First-principles data

With MACE-MPA-0+D3(BJ) (machine-learned potential), we obtain for InGaSSe [R3m, #160] a bulk modulus B0 of 26 GPa.
Calculations on BaPbZr2O6 [Pmm2, #25] with MACE-MPA-0 (machine-learned potential) yield a bulk modulus B0 of 137 GPa.
With PET-OMat-S (machine-learned potential), we obtain for In2Al3PSb4 [R3m, #160] a bulk modulus B0 of 46 GPa.
With PET-OMat-S (machine-learned potential), we obtain for gold (Au) [I4/mmm, #139] a bulk modulus B0 of 138 GPa. In the lab, Au (fcc, Fm-3m) shows a bulk modulus of 167 GPa (commercial purity).
With r2SCAN meta-GGA, we obtain for Be3CdS3Se [R3m] a bulk modulus B0 of 78 GPa.
Calculations on Ca2Bi2O5 [P21/c, #14] with MACE-MPA-0 (machine-learned potential) yield a bulk modulus B0 of 45 GPa.
With r2SCAN+rVV10, we obtain for HfZrS3Se [P3m1, #156] a bulk modulus B0 of 38 GPa.
With DFT (PBEsol), we obtain for Mn6AgAlC2 [P4/mmm, #123] a bulk modulus B0 of 199 GPa.
With DFT-LDA, we obtain for B2NP [R3m, #160] a bulk modulus B0 of 227 GPa.
With PET-MAD-S 1.6 (machine-learned potential), we obtain for HgZnSeTe [P3m1, #156] a bulk modulus B0 of 47 GPa.
With DFT (PBEsol), we obtain for NbTaAl6 [Cmmm, #65] a bulk modulus B0 of 137 GPa.
Calculations on In2O3 [R-3] with r2SCAN+rVV10 yield a bulk modulus B0 of 144 GPa. When In2O3 (cubic, Ia-3) is measured, the bulk modulus is 178.9 GPa.
With PET-OMat-S (machine-learned potential), we obtain for GdPtHgMg [F-43m] a bulk modulus B0 of 76 GPa.
With PET-OMAD-S (machine-learned potential), we obtain for SnGe3Se4 [Cmmm, #65] a bulk modulus B0 of 54 GPa.
With DFT (PBEsol), we obtain for SnGePbSiO8 [Imm2, #44] a bulk modulus B0 of 206 GPa.
Calculations on Ba2SrHf3O9 [Pmm2, #25] with MACE-MPA-0 (machine-learned potential) yield a bulk modulus B0 of 159 GPa.